DFT results

Within PBE0+D3(BJ), ZrSiO4 in P21/c (constrained to the GeSiO4 lattice) is found to have a calculated smallest direct gap of 6.543 eV.

zincblende SnC (+1.6% uniaxial strain parallel to [110]) was studied in WC, where its calculated smallest direct gap equals 0.636 eV.

A nanosheet of WSe2 was studied in DFT-LDA, where its calculated smallest direct gap equals 1.691 eV.

Within AM05, delafossite InCuO2 in R-3m (at 1.5 GPa) is found to have a calculated smallest direct gap of 0.635 eV.

Within r2SCAN0, YScAlN3 in P3m1 (+1.5% (0001) biaxial strain, out-of-plane dimension fixed) is found to have a calculated smallest direct gap of 3.723 eV.

Within DFT-LDA, a nanosheet of Sb2Te3 (in-plane uniaxial ε = +4%, ⊥ shortest lattice translation, other dimensions kept constant) is found to have a calculated smallest direct gap of 0.751 eV.

A sheet of ZrSn2S6 was studied in DFT (PBE), where its calculated smallest direct gap equals 1.349 eV.

ordered In0.5Ga0.5P in P3m1 (+1.8% shear, axes [1-100] and [11-20]) was studied in DFT (PBEsol), where its calculated smallest direct gap equals 0.551 eV. In the lab, unstrained In0.5Ga0.5P (alloy, F-43m) shows a band gap of 1.85 eV (direct).